| crystal | space group | case | method | remark | result |
|---|---|---|---|---|---|
| bare (111)-oriented palladium surface | - | Cl atom (bonded to Mo, and to Pd of the surface; one of 2 alike) of intact adsorbed MoO2Cl2, coverage 0.95 × 10¹⁴ cm⁻² | PBEsol ΔSCF on r2SCAN+rVV10 geometries | its lab check passed, but had no case like this; at best metastable, as a reacted form is lower | Cl 2p3/2 core-level binding energy (CLBE, Fermi-level reference, aligned to one measured peak) 198.26 eV |
| gaseous 1-methylcyclopentadiene (MeCpH) | - | C atom (bonded to 3 H and C), free molecule | CCSD(T) with a fixed core hole on r2SCAN+rVV10 geometries | - | ΔBE(C 1s) vs. gas-phase CH4 (reference C bonded to 4 H) -0.10 eV |
| bare (111)-oriented platinum surface | - | ordered monolayer of the carboxylic acid C5H10O2 (R-COOH → RCOO* + ½ H2, R = butyl), 2-molecule cell, 4.28 molecules/nm² | rev-vdW-DF2 | this kind of calculation missed its lab check | d_SAM (top uncoated-surface atom to top adsorbate atom, excl. H) 6.1 Å |
| bare Ru(0001) | - | N atom (bonded to 2 C and Mo, and to Ru of the surface) of intact adsorbed Mo(NtBu)2(NMe2)2, coverage 0.63 per nm² | PBEsol ΔSCF on r2SCAN+rVV10 geometries | not checked against measurements; partly dissociated, with a bond stretched by over 18% | core-level N 1s binding-energy shift (relative to N bonded to 2 C and Mo in gaseous Mo(NtBu)2(NMe2)2, after adding the adsorbate-free surface's work function) 0.04 eV |
| ordered Hf0.5Zr0.5O2 | P21 | Au(i) defect, alloy with ordered site occupancies | r2SCAN with HSE06 band edges | a lower state may be missing; the carriers may be the host's own; such peaks were too low in GaN | luminescence band maximum for radiative capture of a hole by the defect with charge -1 1.94 eV |
| a-InGaO (In:Ga = 3:1) | - | H atom (neighbours In at 1.87 Å (which has 4 O), In at 2.03 Å (5 O); nearest O at 2.46 and 2.52 Å) at interstitial H (charge -1; as H on metal; nearest metals In at 1.9 Å, In at 2.0 Å, Ga at 2.7 Å, In at 3.2 Å and In at 3.2 Å) | r2SCAN meta-GGA | such values missed their lab check, which had only other elements; a learned potential made the glass; usually not the lowest form at this charge; includes a lasting rearrangement of the glass | nuclear quadrupole coupling constant C_Q of ²H 0.039 MHz; quadrupole asymmetry parameter η 0.52 |
| solid Fe(C12H12) (C12H12 has SMILES c1c[cH-]c(CCc2ccc[cH-]2)c1) | - | crystalline molecular solid, Pbca phase, Z = 8 per primitive cell | r2SCAN+rVV10//rev-vdW-DF2 | the same calculation in rev-vdW-DF2 missed its lab check on differences between like compounds | static-lattice sublimation energy 98.1 kJ mol⁻¹; latent heat of sublimation at 298 K, estimated by subtracting 2RT from the static energy 93.2 kJ mol⁻¹ |
| reaction Ni(acac)2* → Ni(CH3C(O)CC(CH3)O)(acac)* + H* on Al/Ni-terminated NiAl(110) precovered with 11.0 H per nm² | - | 1.64 nm² cell, acac: acetylacetonate | rev-vdW-DF2 | this method missed its lab check on clean surfaces' barriers | transition-state energy relative to the adsorbed reactant 2.28 eV; ETS relative to the gas-phase reactant 0.57 eV; transition-state destabilisation relative to the clean surface, both energies referenced to the gas (positive = less stable) 0.55 eV |
| formation of [Ta(C6H4O2)2(OH)2]⁻ from aqueous [Ta(C6H4O2)2(OH)(H2O)2] with release of H2O and H⁺ | - | ligand, in any protonation state: catecholate | PBE0-D3(BJ)/SMD//B3LYP-D4 with no outer waters and a literature proton hydration energy | the same calculation in ωB97M-V/SMD missed its lab check; the method's mean absolute error on like measurements is 4.1 log units | acid ionization constant (pK_a) at 25 °C -3.0 |
| amorphous In-Ga-Zn oxide (In:Ga:Zn = 10:1:1) | - | O atom (of a hydroxyl; neighbours In at 2.14 Å (which has 6 O), In at 2.25 Å (6 O), In at 2.30 Å (6 O); H at 0.989 Å; 0.99 Å from the defect) at interstitial H (charge +1; as a hydroxyl; nearest metals In at 2.4 Å, In at 2.6 Å, In at 2.7 Å, In at 2.8 Å and In at 3.1 Å), 1 eV broadening, energy scale calibrated to ZnO's measured peak | LAK with a full core hole on r2SCAN geometries | not checked against measurements; a learned potential made the glass | X-ray absorption cross-section σ at O K-edge peak 1 of 3 1.13 Mb; O K-edge absorption cross section at the 2nd of 3 peaks 0.91 Mb; O K-edge absorption cross section at the 3rd of 3 peaks 0.81 Mb |
| initially clean InP(110) with 8.2 adsorbed HCl molecules per nm² | - | removal of one surface atom as PCl3(g), 1.47 nm² supercell | HSE06//r2SCAN+rVV10 | not checked against measurements; a rebuilt layer, which a real surface needn't reach; an upper bound | ΔE_rem (minimum over sites found, any ligands supplied by the surface) 4.13 eV |
| zirconium orthosilicate | I41/amd | Al(Si) defect, charge 0, spin 1/2, about Cs symmetry, nucleus: Si with 4 O at 1.62 to 1.63 Å, 3.55 Å from the atom with the most spin, mean of 2 alike | PBEsol on HSE06 geometries | a lower, rearranged state exists | integrated spin magnetization in the atom's Voronoi volume 0.000 electrons |
| reaction SiH3Cl* → SiH3* + Cl* on Si-terminated MnP-type RhSi(011) (axes b < a < c) precovered with 8.8 Cl per nm² | - | supercell area of 1.58 nm² | rev-vdW-DF2 | this method missed its lab check on clean surfaces' barriers | transition-state energy relative to the adsorbed reactant 1.49 eV; ETS − E(separately adsorbed products) 1.83 eV; ETS relative to the gas-phase reactant 1.22 eV |
| hydroxylated monoclinic HfO2(001), with 7.6 bridging OH per nm² | - | band of the Hf-O stretch of O bonded to two Hf (mixed with the antisymmetric Hf-O stretch of O bonded to three Hf; skeletal bend at Hf bonded to Cl and four O; one mode per cell) at the reacting site after the step O-H* + (O)2HfCl2* → (O)3HfCl* + HCl (earlier: HfCl4 binds at O-H and loses Cl as HCl, then the grafted group loses Cl as HCl to another O-H; one surface proton had also moved), 1.1 nm² cell | r2SCAN+rVV10 | the product may have lower forms | average bond length for the stretching mode 1.991 Å; longitudinal Cartesian force constant between the bonded atoms 12.8 eV/Å² |
| 4H-silicon carbide | - | Al(Si)-Ge(Si) complex, 4H polytype, charge 0, spin 1/2, on the hexagonal site of Si and the hexagonal site of Si, about C1 symmetry, nucleus: C with 3 Si at 1.85 to 1.87 Å and 1 Al at 2.01 Å, with the most spin | r2SCAN on HSE06 geometries | probably depends on the cell's size | integrated spin magnetization in the atom's Voronoi volume 0.124 electrons |
| zincite (zinc(II) oxide) | - | Ag(Zn)-Li(Zn) complex, charge 0, spin 1, about Cs symmetry, nucleus: Zn with 4 O at 1.95 to 2.01 Å, 3.26 Å from the atom with the most spin | DD-PBE0 on HSE06 geometries | - | CQ(⁶⁷Zn) 12.7 MHz; integrated spin magnetization in the atom's Voronoi volume 0.005 electrons |